Calculations on Hf3TaS6TeSe [Cm] with r2SCAN+D3(BJ) yield a mean nearest-neighbour (NN) distance of selenium for a coordination number of 3 of 2.644 Å and a mean nearest-neighbour (NN) distance of tellurium for a coordination number of 3 of 2.839 Å. Calculations on BeS₃Zn₂ [P3m1] with DFT-r2SCAN yield a computed band-gap energy of 3.40 eV. Calculations on Al₂HfTa [Cmmm] with DFT-r2SCAN yield an average DOS within approximately ±0.2 eV of the Fermi level of 0.498 states/eV per atom, an avg. Fermi velocity v_F of 5.614 10⁵ m/s, an intraband plasma frequency ω_p (isotropic average) of 5.662 eV and a ρ_0λ averaged over transport directions of 10.29 10⁻¹⁶ Ω m². With DFT-PBEsol, we obtain for Sb₂Sc₃Zr [P4̄m2] an enthalpy of formation of -0.81 eV atom⁻¹. With DFT-r2SCAN, we obtain for Ba2Sr2CaO5 [Cm] (remark: doubtful) an electron effective mass of 0.55 m_e. With DFT-HSE06, we obtain for Mo2WRu3Ni6 [C2/m] an enthalpy of formation of 0.07 eV atom⁻¹. With DFT-HSE06, we obtain for Mo₂NbSi₂ [P4/mbm] an enthalpy of formation of -0.39 eV atom⁻¹. With DFT-r2SCAN, we obtain for ordered Mg₀.₅Zn₀.₅O [P4̄m2] (ε_biax = -2% in the (001) plane) a cell parameter a of 3.165 Å, a c of 9.331 Å, a ρ_calc of 4.322 g/cm3, an avg. NN distance r_NN of 1.961 Å, a minimum first-shell distance around O of 1.953 Å and a longest O–X distance (X = first-shell neighbor) of 1.976 Å. With DFT-HSE06, we obtain for CoMg₄NiO₆ [C2/m] a volume of 9.3 Å³ per atom. Calculations on BaLa₂S₅Zn [I4/mcm] with DFT-r2SCAN yield a static dielectric constant κ of 21.1. With PET-OMat-S (machine-learned potential), we obtain for Au₄Cu [I4/mmm] a minimum optical phonon frequency ω_min at the Γ point (imaginary modes negative) of 45.86 cm^-1. Calculations on O₄ScY [Cm] with DFT-r2SCAN yield a mean distance d_avg of the 7 nearest atoms from the Sc site of 2.209 Å.